First-principles data

formula; space group; system; method; relative coherence contribution to the lattice thermal conductivity at 300 K (BTE, r2SCAN+U, mass of one element modified) [%]; proportion of heat-carrying phonon scattering caused by 4-phonon interactions at 300 K (Peierls-Boltzmann equation, r2SCAN with a Hubbard U correction, one element assigned a different mass) [%]; phonon mean free path at 50% cumulative lattice thermal conductivity at 300 K (BTE, r2SCAN+U, one element's mass changed) [nm]; a-axis phonon thermal conductivity κ_ph at T = 300 K (Boltzmann transport, r2SCAN with Hubbard U, one element's mass artificially changed) [W/(m K)]; r2SCAN+U phonon thermal conductivity in the b direction at 300 K from the Boltzmann transport equation with one element's atomic mass changed [W/(m K)]; c-axis lattice thermal conductivity at 300 K from the Boltzmann transport equation in r2SCAN+U with the atomic mass of one element modified [W/(m K)]
delafossite CuScO2; R-3m; temperature: 300, mass of: Cu, mass: 10.0; Boltzmann equation in r²SCAN+U, with Cu's mass set to 10; 0.57; 12.3; 120.2; 27.67; 27.67; 35.15
3R-copper aluminum oxide; -; temperature: 300, mass of: Al, mass: 175.0; Boltzmann equation in r²SCAN+U, with Al's mass set to 175; 0.26; 12.2; 220.1; 33.01; 33.01; 45.57
lithium cobalt aluminum oxide LiCo₄AlO₈; F4̄3m, cubic; temperature: 300, grain: 20, mass of: Li, mass: 28.0; Boltzmann equation in r²SCAN+U, with Li's mass set to 28; 1.00; 3.0; 230.4; 66.34; 66.34; 66.34
magnesium nickel oxide Mg₂Ni₃O₈; C2/m, monoclinic; temperature: 300, mass of: Mg, mass: 55.0; Boltzmann equation in r²SCAN+U, with Mg's mass set to 55; 1.46; 5.3; 68.3; 14.92; 21.40; 22.34
MgGeWO₆; P4₂nm, tetragonal; temperature: 300, mass of: W, mass: 48.0; Boltzmann equation in r²SCAN+U, with W's mass set to 48; 5.41; 3.4; 52.9; 12.52; 12.52; 10.56
potassium cuprate(III); Cmcm, orthorhombic; temperature: 300, mass of: K, mass: 14.0; Boltzmann equation in r²SCAN+U, with K's mass set to 14; 3.69; 16.1; 14.6; 2.46; 3.84; 16.47
thulium copper oxide TmCuO₂; R3̄m, rhombohedral; temperature: 300, mass of: Tm, mass: 27.0; Boltzmann equation in r²SCAN+U, with Tm's mass set to 27; 0.93; 12.0; 30.8; 25.91; 25.91; 30.59
cobalt aluminum oxide CoAl₃O₆; R3, rhombohedral; temperature: 300, grain: 20, mass of: Co, mass: 27.0; Boltzmann equation in r²SCAN+U, with Co's mass set to 27; 1.00; 2.0; 62.4; 36.72; 36.72; 39.40
NaCuO2; C2/m; temperature: 300, mass of: Na, mass: 39.1; Boltzmann equation in r²SCAN+U, with Na's mass set to 39.1; 1.00; 14.0; 17.0; 5.22; 32.12; 6.49